[LDA] SnGe₂N₄ (Imma), biaxial ε∥ = +1%, (001) plane: calculated smallest direct gap = 0.704 eV